Computed values

PET-OMat-S (machine-learned potential) predicts that AlCoFe₃Zr [R3m] (remark: not the ground state) has an elastic modulus C44 of 67.85 GPa, an ω_max(Γ) of the simulation cell of 349.4 cm⁻¹, a Poisson's ratio (Hill) of 0.225, a vL (polycrystal) of 5.331 km s⁻¹, a polycrystalline transverse sound velocity of 3.177 km s⁻¹ and a θD from elastic constants of 443.0 K.
evGW0@r2SCAN gives KScSe₂ [P4/mbm] a calculated band gap of 2.6 eV.
PBEsol predicts that AtIn [Fm3̄m] has a V/N of 41 Å³/atom.
r2SCAN predicts that Rb₃TaTe₄ [I4̄3m] (+3.6% biaxial strain in the (001) plane, other dimensions held) has a directional harmonic mean hole mass ⟨1/mh*⟩⁻¹ of 0.945 m_0, an E_strain of 9.550 meV per atom and an avg. in-plane stress (+ = tension) of 0.907 GPa.
rev-vdW-DF2 gives Al₃Co₂Pt [P4/mmm] a density of states within about 0.2 eV of the Fermi energy of 0.342 states/eV per atom, an arithmetic mean of the Voigt and Reuss shear moduli of 95.44 GPa, a Young's modulus (Voigt–Reuss–Hill average) of 244.9 GPa, an elastic modulus C11 of 351.6 GPa, an elastic modulus C12 of 76.87 GPa and an elastic modulus C13 of 149.2 GPa.
PBEsol gives NbNi7 [Fm-3m] a formation enthalpy of -0.1 eV/atom.
r2SCAN predicts that AgIn₄Pt₂ [R3̄m] has a bulk elastic modulus of 85 GPa.
PBEsol+DMFT gives L12 Pd₃Ti [Pm3̄m] a largest lasting magnetic moment of any d shell in the paramagnetic regime of 0.191 μB, an instantaneous d-shell moment (maximum over sites) of 1.603 μB and a quasiparticle mass renormalization of 1.216.